Simulation summary

hexagonal caesium hexafluorozirconate (Cs$_2$ZrF$_6$) in P6$_3$mc by DD-r²SCANH with spin-orbit coupling -> computed energy band gap 12.82 eV
rhombohedral CaNiO$_3$ in R-3c by r2SCAN -> average volume per atom 10.0 Å^3/atom
tetragonal KNaPrTaO$_5$ in P4/nmm by r²SCAN+rVV10 (remark: 4f levels left out) -> computed lowest direct bandgap 3.81 eV
BaPdF4 in P42/mmc by r²SCAN+rVV10 -> total magnetic moment per atom 0.00 μB per atom
I-copper tungsten sulfide in I-42m by r2SCAN -> mass per unit volume 4.68 g/cm3, ΔE vs. competing phases 2 meV/atom, atomization energy per atom 4.49 eV per atom
monoclinic MnSbO$_2$(OH) in Cc by BEEF-vdW -> largest local moment 4.01 μB, volume magnetization μ$_{0M}$ 0.00 T, ferromagnetic stabilization energy relative to the lowest competing magnetic order -46 meV per magnetic atom
monoclinic Y$_2$Te$_4$O$_{11}$ in C2/c by DD-r²SCANH with spin-orbit coupling -> DD-r2SCANH minimum direct gap minus fundamental gap 0.08 eV
LaYSc2O6 in Pmc21 by r2SCAN -> mass per unit volume 5.37 g/cm3, ΔE vs. competing phases 18 meV/atom, atomization energy per atom 7.15 eV per atom
rhombohedral LiYTeSe in R3m by HSE06 -> computed lowest direct bandgap 3.01 eV, mass per unit volume 4.89 g/cm3, ΔE vs. competing phases 15 meV/atom
tetragonal NaPt$_7$Zn$_4$ in I4/mmm by r2SCAN -> total magnetic moment per atom 0.00 μB per atom
tetragonal MgRu$_2$Sb in I4/mmm by r2SCAN -> mass per unit volume 9.42 g/cm3, ΔE vs. competing phases 72 meV/atom, atomization energy per atom 4.41 eV per atom, density of states at the Fermi level 0.42 per eV per atom
CsCdSbS3 in Ama2 by r2SCAN -> average volume per atom 30.7 Å^3/atom
rhombohedral zinc manganese titanium oxide (ZnMnTi2O6) in R3, #146 by r²SCAN+U -> ΔE$_f$ -2.75 eV per atom
cubic rubidium hexafluorotantalate(V) (RbTaF$_6$) in Fm-3m by r2SCAN -> mass per unit volume 3.00 g/cm3, atomization energy per atom 5.24 eV per atom
orthorhombic CuCoMnO$_4$ in Imma by r²SCAN+U -> ΔE$_f$ -1.40 eV per atom
trigonal Mn$_2$Be$_4$C$_3$ in P-3m1 by r²SCAN+rVV10 -> average volume per atom 8.3 Å^3/atom